DFT results

Within LDA, a sheet of HfSeTe (P3m1) (1 layer) is found to have a density of states within about 0.2 eV of the Fermi level of 0.238 states/eV per atom.
The (010) facet of TiGeO4 (Cmmm) (slab thickness = 12.9 Å) was studied in PBEsol, where its mean distance to the nearest neighbour equals 1.865 Å, its distance between the film's outermost nuclei equals 12.36 Å and its shortest distance between two atoms equals 1.800 Å.
Within PBE, Al2PN (P-4m2) is found to have a density of states within about 0.4 eV of the Fermi level of 0.087 states/eV per atom.
Al2AsSb (R3m) was studied in MACE-MPA-0 (machine-learned potential), where its lowest optical phonon at the zone centre (negative if imaginary) equals 60.50 cm⁻¹.